Calculated properties

compound, symmetry, case, theory, remark, ΔE_sub [eV]
UCo2Ge2 (uranium cobalt germanide), "Cmmm, orthorhombic", "substitutional Sb impurity at the Ge site (site 1 of 2), 1 in 12", PBEsol, -, 0.83
YRh2Sn intermetallic, "P6_3/mmc, hexagonal", "substitutional Sb impurity at the Sn site, 1 in 8", PET-OMAD-S (machine-learned potential), -, -0.21
BaO2 (barium oxide), "Cmce, orthorhombic", "substitutional S impurity at the O site (site 1 of 2), 1 in 16", SevenNet-l3i5 (machine-learned potential), -, 0.66
Ti3SiN2, "P6_3/mmc, hexagonal", "substitutional Al impurity at the Si site, 1 in 8", HSE06, -, -0.08
stannite Cu2CdGeS4, -, "substitutional Si impurity at the Ge site, 1 in 4", r2SCAN, -, -0.93
CdI2-type HfTe2, -, "substitutional Sn impurity at the Te site, 1 in 18", r2SCAN+rVV10, doubtful: it includes the strain energy of another functional's geometry, 2.68
CdGa4Sb4Se, "Cm, monoclinic", "substitutional Sn impurity at the Sb site (site 2 of 4), 1 in 12", LDA, doubtful: it includes the strain energy of another functional's geometry, 0.70
Sb2Se2Te, "R3m, rhombohedral", "substitutional As impurity at the Se site (6-fold site), 1 in 14", r2SCAN+D3(BJ)-ATM, -, 1.09
BaYB12 (barium yttrium boride), "Fm-3m, cubic", "substitutional La impurity at the Ba site, 1 in 4", PET-OMAD-S (machine-learned potential), -, 0.29
cubic HgTe, "F-43m, cubic", "substitutional Ni impurity at the Hg site, 1 in 16", r2SCAN+rVV10, -, 0.69
SrAg2Al2 intermetallic, "Cmme, orthorhombic", "substitutional Cd impurity at the Al site (4-fold site), 1 in 12", optB88-vdW, doubtful: it includes the strain energy of another functional's geometry, 0.20
Zr3Zn3N (zirconium zinc nitride), "Fd-3m, cubic", "substitutional Ti impurity at the Zr site, 1 in 12", HSE06, -, 0.30
TiMoC (titanium molybdenum carbide), "R3m, rhombohedral", "substitutional B impurity at the C site (site 2 of 2), 1 in 8", r2SCAN+SOC, -, 0.70
stannite Cu2ZnGeS4, -, "substitutional Ga impurity at the Cu site, 1 in 10", WC, doubtful: it includes the strain energy of another functional's geometry, 0.88
ThSi2-type YSi2, -, "substitutional Ag impurity at the Y site, 1 in 18", HSE06, -, 3.96
SiC, "P3m1, trigonal", "substitutional Cl impurity at the C site (site 2 of 5), 1 in 20", r2SCAN+D3(BJ)-ATM, "doubtful: the cell, or its vacuum, may be too small for this result", 4.73
SnGe2Si5, Pm, "P substituting for Ge (next to 3 Si and 1 Sn), 1 in 8", PET-OMAD-S (machine-learned potential), -, 0.10
Cd4S3Se, "Pmn2_1, orthorhombic", "substitutional Al impurity at the Cd site (site 1 of 3), 1 in 16", HSE06, doubtful: it includes the strain energy of another functional's geometry, 0.31
HfPdTe4, P-3m1, "P substituting for Te (next to 3 Pd), 1 in 16", OFR2, doubtful: it includes the strain energy of another functional's geometry, 0.69
A15 V3Si, -, "substitutional Ru impurity at the vanadium site, 1 in 24", PET-OMat-S (machine-learned potential), -, -0.68
ScAl2GaO6 (scandium aluminum gallium oxide), "R3, rhombohedral", "substitutional Zn impurity at the Al site (site 2 of 2), 1 in 8", MACE-MPA-0 (machine-learned potential), -, 4.81
beta-AgAlO2, -, "substitutional H impurity at the O site (2-fold site), 1 in 16", LDA, doubtful: it includes the strain energy of another functional's geometry, 5.03
Bi2InS4I, "C2/m, monoclinic", "substitutional Sb impurity at the S site (next to 1 Bi and 2 In), 1 in 24", HSE06, doubtful: it includes the strain energy of another functional's geometry, 2.46
B2 RhAl, "Pm-3m, cubic", "substitutional Bi impurity at the Al site, 1 in 16", PET-MAD-S 1.6 (machine-learned potential), -, 4.49
TiCoNiZn intermetallic, "F-43m, cubic", "substitutional Pd impurity at the Co site, 1 in 8", PET-OMat-S (machine-learned potential), -, -0.37
GeS2, I-42d, "W substituting for Ge, 1 in 10", PET-OMat-S (machine-learned potential), -, 0.86
ThSnI6 (thorium tin iodide), "P-31c, trigonal", "substitutional Zr impurity at the Th site, 1 in 4", PBEsol, -, 1.45
Mg4La2IrRh intermetallic, "Amm2, orthorhombic", "substitutional Li impurity at the Mg site (next to 2 Ir, 5 La, 4 Mg and 1 Rh), 1 in 12", vdW-DF-C09, doubtful: it includes the strain energy of another functional's geometry, 0.46
TaRh2Zn intermetallic, "I4/mmm, tetragonal", "substitutional Ga impurity at the Zn site, 1 in 8", PET-OMAD-S (machine-learned potential), -, -0.35
Sr3InRhO6, R-3c, "Sn substituting for Rh, 1 in 4", PBEsol, -, -0.13
Ba4BiSe2 (barium bismuth selenide), "I4_1/amd, tetragonal", "substitutional S impurity at the Se site, 1 in 8", r2SCAN, -, -0.07
G-phase Ti6Ni7Al16, -, "substitutional Sn impurity at the Al site (12-fold site), 1 in 16", HSE06, -, 1.23